* As5 Ga3 In2 in R3m, no. 160: PET-OMat-S (machine-learned potential) frequency of the lowest Γ-point optical mode (negative values denote imaginary frequencies) 34.79 cm^-1
* Cl9 K3 Sb2 in P321, no. 150: DFT (LDA) frequency of the lowest Γ-point optical mode (negative values denote imaginary frequencies) -59.02 cm^-1
* Cd1 Hg2 Se3 in P3m1, no. 156: Stillinger-Weber (force field) frequency of the lowest Γ-point optical mode (negative values denote imaginary frequencies) 40.69 cm^-1
* Ge1 O8 Zr3 in P2/m, no. 10: DFT-PBE frequency of the lowest Γ-point optical mode (negative values denote imaginary frequencies) 95.62 cm^-1
* Al2 Cu1 Rh1 in Fm$\bar{3}$m, no. 225: DFT-PBE frequency of the lowest Γ-point optical mode (negative values denote imaginary frequencies) 129.7 cm^-1
* Mg1 N2 Zr1 in R$\bar{3}$m, no. 166: DFT-PBE frequency of the lowest Γ-point optical mode (negative values denote imaginary frequencies) 153.8 cm^-1
* cubic zinc sulfide, +0.5% biaxial strain in the (001) plane: DFT-PBE frequency of the lowest Γ-point optical mode (negative values denote imaginary frequencies) 272.8 cm^-1
* RhAl3 in P4/mmm: DFT-PBE frequency of the lowest Γ-point optical mode (negative values denote imaginary frequencies) 91.74 cm^-1
* Cu1 Ru1 in P3m1, no. 156: MACE-MPA-0 (machine-learned potential) frequency of the lowest Γ-point optical mode (negative values denote imaginary frequencies) 44.97 cm^-1
* Nb1 O6 Pb2 Ti1 in P4/mmm, no. 123: DFT-PBEsol frequency of the lowest Γ-point optical mode (negative values denote imaginary frequencies) 39.15 cm^-1
* Co1 La2 O6 Sn1 in Fm$\bar{3}$m, no. 225: MACE-MPA-0 (machine-learned potential) frequency of the lowest Γ-point optical mode (negative values denote imaginary frequencies) -261.6 cm^-1
* Al1 Ga1 P2 in P3m1, no. 156, +1.6% uniaxial strain along [0001], other dimensions held: DFT (r2SCAN) frequency of the lowest Γ-point optical mode (negative values denote imaginary frequencies) 101.3 cm^-1